Simulation summary

vdW-DF-cx run on orthorhombic zinc monoarsenide finished: E_form = -0.11 eV/atom